Calculated properties

At the transition-state theory on HSE06-D3(BJ)//r2SCAN+rVV10 level, the etch step (*Si)2(*SiH)Si(OCH3) + H2O(g) → (*Si)2Si(OCH3)(OH) + *SiH2 (H2O breaking the Si-Si dimer bond) on Si(100)(2×1) with two H atoms per dimer (one on each Si) (cell area 1.18 nm²) (remark: r2SCAN+rVV10 missed its lab check on barriers) shows a base-10 logarithm of the reaction rate in s⁻¹ per unoccupied site, starting from the gaseous reactant at 1 Torr and 25 °C of -15.8, a base-10 logarithm of the reaction rate in s⁻¹ per unoccupied site, starting from the gaseous reactant at 1 Torr and 250 °C of -8.0, a base-10 logarithm of the reaction rate in s⁻¹ per unoccupied site, starting from the gaseous reactant at 1 Torr and 600 °C of -3.6, a log10 of the forward rate constant (s⁻¹) at 25 °C, starting from the adsorbed reactant of -10.3, a log10 of the forward rate constant (s⁻¹) at 250 °C, starting from the adsorbed reactant of -0.8 and a log10 of the forward rate constant (s⁻¹) at 600 °C, starting from the adsorbed reactant of 4.3.